Calculated properties

GeZrTi₂O₈ (space group Imm2)
functional: LAK
me*: 1.04 m_0

RbCs₅Cl₆ (space group P2/m)
functional: AM05
me*: 0.36 m_0